DFT results

* amorphous oxide with a metal composition of In:Ga:Zn = 2:3:1, Ga atom (bonded to 5 O; 3.31 Å from the defect) at interstitial H (charge -1; as H on metal; nearest metals Zn at 1.7 Å, Ga at 2.0 Å, In at 2.2 Å, In at 2.3 Å and Zn at 2.9 Å): HSE06 on r²SCAN geometries (remark: such values missed their lab check; a learned potential made the glass; usually not the lowest form at this charge) gallium-71 quadrupolar coupling C_Q -12.4 MHz
* near-interfacial V_O defect with one S atom added, a-HfO2 on a-In2O3, within non-crystalline In2O3, 6.5 Å from interface no. 1: TASK (remark: one site in one model; the glass itself may hold the carrier; the same calculation in HSE06 missed its lab check) defect level (+2/0) above EV of a-In2O3 0.52 eV